First-principles data

a-Si:H with C_H = 10 at.% (simulation cell: H12Si108), reaction Si-H + NH3 → Si-NH2 + H2 of one molecule with one Si-H bond, one selected 1.5 Å bond with a low TS, the attacked Si bonded to H at 1.50 Å and to Si at 2.35, 2.36 and 2.38 Å, the leaving H bonded to 1 Si / r2SCAN on r2SCAN+rVV10 geometries (remark: not checked against measurements; a learned potential made the glass; other bonds change too; some cells of the glass have a lower form) / ΔE(free molecule + empty glass → pre-reaction complex): -0.90 eV
amorphous La2Si2O7, reaction La-O + H2 → La-H + H-O of one molecule with one La-O bond, at one 2.36 Å bond picked for a low transition state and for a low product, with the attacked La bonded to 7 O, and the leaving O to 3 La at angles of 109° and 110° to the bond / r2SCAN+rVV10 (remark: not checked against measurements; a learned potential made the glass; the search is unsure in glasses with a metal) / ΔE(free molecule + empty glass → pre-reaction complex): 0.01 eV
borosilicate glass with four B to 15 Si (modelled as Si30B8O72), reaction B-O + H2 → B-H + H-O of one molecule with one B-O bond, at one 1.36 Å bond picked as typical, with the attacked B bonded to 3 O, and the leaving O to 1 B and 1 Si at an angle of 125° to the bond / r2SCAN+rVV10 (remark: not checked against measurements; the glass is a bond-switching model) / ΔE(free molecule + empty glass → pre-reaction complex): -0.12 eV
borophosphosilicate glass with three B and two P to 14 Si (modelled as Si28B6P4O75), reaction B-O + H2S → B-SH + H-O of one molecule with one B-O bond, at one 1.38 Å bond picked as typical, with the attacked B bonded to 3 O, and the leaving O to 1 B and 1 P at an angle of 142° to the bond / PBE0-D3(BJ) on r2SCAN+rVV10 geometries (remark: not checked against measurements; the glass is a bond-switching model) / ΔE(free molecule + empty glass → pre-reaction complex): -0.14 eV
Hf2Si2O5N2 in non-crystalline form, reaction Hf-N + H2 → Hf-H + H-N of one molecule with one Hf-N bond, local geometry of one 2.01 Å bond selected for an energetically low transition state: target Hf linked to 3 O and 2 N, outgoing N to 4 Hf with back bonds at 96°, 103° and 151° to the reacting bond / PBE0-D3(BJ) on r2SCAN+rVV10 geometries (remark: not checked against measurements; a learned potential made the glass; the search is unsure in glasses with a metal) / ΔE(free molecule + empty glass → pre-reaction complex): 0.02 eV
Al2SiO5 in non-crystalline form, reaction Al-O + NH3 → Al-NH2 + H-O of one molecule with one Al-O bond, one typical reaction site, bond length 1.8 Å, first shell of the attacked Al: 4 O, of the leaving O: 1 Si and 2 Al at 92° and 138° to the bond / r2SCAN+rVV10 (remark: not checked against measurements; a learned potential made the glass; other bonds change too; the search is unsure in glasses with a metal) / ΔE(free molecule + empty glass → pre-reaction complex): -0.16 eV
C96H54 model of a-C:H at 36 at% H, reaction C=C + HBr → C(Br)-CH of one molecule with one C=C bond, at one 1.35 Å bond picked for a low transition state, with the attacked C bonded to 1 H and 2 C, and the double bond's other C to 1 H and 2 C at angles of 118° and 125° to the bond / r2SCAN+rVV10 (remark: not checked against measurements; the glass is a bond-switching model; the molecule is no longer intact at the start) / ΔE(free molecule + empty glass → pre-reaction complex): -0.78 eV
hydrogen-free a-SiOC containing 9 at.% carbon (Si42C10O64 cell), reaction Si-O + H2S → Si-SH + H-O of one molecule with one Si-O bond, one representative site, d(Si–O) = 1.63 Å, ∠Si–O–Si = 134°, attacked Si bound to 4 O, leaving O to 2 Si / PBE0-D3(BJ) on r2SCAN+rVV10 geometries (remark: not checked against measurements; the glass is a bond-switching model) / ΔE(free molecule + empty glass → pre-reaction complex): -0.52 eV